First-principles data

## P6Rb4Se18Th2 [P-1], I at the Se position (I_Se), site 2i at 0.27 0.03 0.98, in the growth that favours it most
r2SCAN+rVV10 with HSE06 band edges results
remark: further charges may be stable
formation energy with Fermi level in mid gap: 1.31 eV

## ZnHfN2 [P3m1], (11-20) surface, ending in ZnHfN2 over ZnHfN2, from the bulk band edges
HSE06 results
electron affinity: 1.28 eV